Task: estimate the r²SCAN+rVV10 result for adsorption of CH₄ on GaAs(100)-(2×2) with As–As dimers, each bonded to one H (molecularly adsorbed at 0.78 per nm²) (remark: not checked against measurements).
Answer: electronic adsorption energy ΔE_ads, exothermic negative -0.16 eV

Task: estimate the HSE06-D3(BJ)//r²SCAN+rVV10 result for the etch step (*Si)SiCl3 + *Si-Cl → *Si-*Si + SiCl4(g), where the two that stay were already bonded before the step (SiCl4 leaving, with a neighbour's Cl; once the site has reacted with 2 Cl2; Ge in place of one of the site's Si neighbours) on (2×1) Si(100) with Cl on every dimer atom, one each (1.18 nm² surface cell) (remark: not checked against measurements; includes the strain of a crowded layer; other bonds change too).
Answer: ΔE to the adsorbed final state, prior to desorption -0.97 eV

Q: What does r²SCAN give for an O atom (bonded to 1 In and 2 Ga; 3.96 Å from the defect) at an O vacancy (charge +2; the missing O was bonded to 3 In; nearest metals In at 2.7 Å, In at 2.7 Å, Ga at 2.8 Å, In at 2.9 Å and In at 3.2 Å) in amorphous In-Ga mixed oxide with a molar In-to-Ga ratio of 1:1 (remark: not checked against measurements; a learned potential made the glass; without the cell's charged background, about 0.2 eV higher per unit of positive charge; with the core hole its sign may differ)?
A: The O 1s BE shift (initial state only) vs. mean O BE of the defect-free film is 0.25 eV and the initial-state O 1s core-level shift (CLS) from the same atom's binding energy in the pristine structure is 0.14 eV.

Q: What does r²SCAN+rVV10//rev-vdW-DF2 give for the reaction Pt(MeCp)(CH3)3* + O* → Pt(CH3)3* + cyclo[C(CH3)(O)CHCHCHCH]* on Pt(111) (remark: this method puts whole depositions too far uphill)?
A: The energy of reaction with all species adsorbed separately is -2.23 eV.

Task: estimate the r²SCAN+rVV10//rev-vdW-DF2 result for CH₃N(a) → CH₃(a) + N(a) on RuAl(110)-Al/Ru (remark: the same calculation in rev-vdW-DF2 missed its lab check; the slab's lower magnetic state isn't used).
Answer: forward barrier E_a,fwd, referenced to the adsorbed reactant 1.58 eV

Q: What does rev-vdW-DF2 give for the reaction Ni(dmap)* → Ni* + dmap* on Al/Ni-terminated NiAl(110) precovered with 5.3 Al(CH3) per nm² (0.94 nm² cell, dmap: 1-dimethylamino-2-propoxide) (remark: the saddle has no imaginary mode on a rigid slab; a lower path may have been missed; DFT didn't follow the whole path)?
A: The d(Ni–N) at the transition state for the bond being cleaved is 2.06 Å, the transition-state net Bader charge of the adsorbate is -1.56 e and the zero-point vibrational energy correction to the forward reaction barrier is -0.02 eV.

Q: What does rev-vdW-DF2 on r²SCAN+rVV10 geometries give for the reaction Zn-O + H2 → Zn-H + H-O of one molecule with one Zn-O bond in a-ZnSnO₃ (at a representative 2.06 Å Zn–O bond, with the attacked Zn coordinated by 5 O, and the leaving O by 2 Sn and 2 Zn at 104°, 109° and 110° to that bond) (remark: not checked against measurements; a learned potential made the glass; the search is unsure in glasses with a metal)?
A: The reactant complex energy with respect to the isolated molecule and the empty glass is 0.90 eV.

Q: What does r²SCAN molecular dynamics give for the recoil ejection of Hf from the surface of monoclinic HfO₂(1̄11), starting from the bare surface, with 2 Cl put in place of O at 0.8 per nm² (kick along the outward normal to the Hf atom, which has 5 Hf-O and 2 Hf-Cl bonds to the surface and lies 1.77 Å below the highest atom, 1.31 nm² cell at 0 K, one trajectory after a recoil of 25.53 eV, the departing fragment being the kicked atoms with any ligands that hung on them, less any that have broken away)?
A: The rise of the departing fragment at a time of 107.06 fs is 3.53 Å, the rise of the departing fragment at a time of 143.96 fs is 4.02 Å and the rise of the departing fragment at a time of 184.58 fs is 4.53 Å.

Task: estimate the HISS result for Ni substituting for Al in sapphire (Al₂O₃) (total magnetic moment 2 μB for q = -1 and 1 μB for q = -2) (remark: the carrier changes its orbital on the way; from an extrapolated curve; such barriers missed their lab check, and real ones can be far lower).
Answer: classical e⁻ capture barrier (CCD curve crossing, q_initial = -1) 0.02 eV

Task: estimate the harmonic transition-state theory on rev-vdW-DF2 result for MoO(OH)I₂* dissociation to MoO₂I₂* + H* at the (111) surface of molybdenum (remark: this method missed its lab check on barriers; a bond is so stretched that an adsorbate may be little more than its pieces).
Answer: common logarithm of the rate constant of the back reaction in s⁻¹ per site, at 300 °C and unit coverages -2.9

Q: What does HSE06 ΔSCF give for a Si atom (bonded to 4 N at 1.68 to 1.89 Å; 3.3 Å from the defect's centre; 5.0 Å into the amorphous Si3N4 from the interface at the N face (000-1) of Al0.25Ga0.75N) at an N vacancy (charge +3; 3.7 Å into the amorphous Si3N4 from the interface at the N face (000-1) of Al0.25Ga0.75N) in a stack of polar-oriented Al₀.₂₅Ga₀.₇₅N with Si₃N₄ overlayers (remark: atoms' shifts narrowly missed their lab check; one small model of the interface; includes a wider rearrangement of the stack; atoms move off their sites; a bond of the stack has broken; the frozen core made Si's shifts 12% too large in test molecules)?
A: The Si 2p binding energy shift with respect to the same atom without the defect is 1.37 eV.

Q: What does optB88-vdW//rev-vdW-DF2 give for HCOOH* → HCOO* + H* on Ir(111) precovered with 3.9 CO/nm² (surface cell area 1.03 nm²) (remark: not checked against measurements)?
A: The energy of reaction with all species adsorbed separately is -0.43 eV.

Q: What does r²SCAN+rVV10 give for yttrium and tantalum co-doped HfO₂, antipolar orthorhombic phase (Pbca), at 6.25% and 6.25% of cation sites, respectively (epitaxially strained to the (001) plane of the polar phase at +2% biaxial strain, in its own lowest-energy orientation, single Hf₂₈Y₂Ta₂O₆₄ SQS)?
A: The effective CN of O is 3.4 and the average length of bonds to O is 2.144 Å.

Task: estimate the PBEsol result for w-ZnS:Ca with Ca at 8.33% of cation sites (fully relaxed, single Zn₄₄Ca₄S₄₈ SQS) (remark: not checked against measurements).
Answer: c-axis longitudinal acoustic velocity with piezoelectric stiffening 5.36 km s⁻¹

Task: estimate the optB88-vdW//rev-vdW-DF2 result for Ru(Me-amd)2(CO)2 adsorbed on Ru(0001) (Me-amd: N,N'-dimethylacetamidinate) (remark: the same calculation in rev-vdW-DF2 missed its lab check).
Answer: adsorbate binding energy (negative = attractive) -4.61 eV and formation energy relative to Ru(s), CH₄(g), NH₃(g), H₂O(g) and H₂(g) 8.07 eV

Q: What does harmonic transition-state theory on RPBE//rev-vdW-DF2 give for the splitting of surface-bound SiHCl₃ into adsorbed SiCl₃ and one hydrogen adatom on the silicon-terminated (101̄2) face of NbSi₂ precovered with 5.2 iodine atoms per square nanometer (surface cell area 1.53 nm²) (remark: may be too fast, as any rise to the separated fragments isn't counted)?
A: The log10 of the probability of reaction per impinging gas molecule at 300 °C, provided the layer does not block it is -18.4.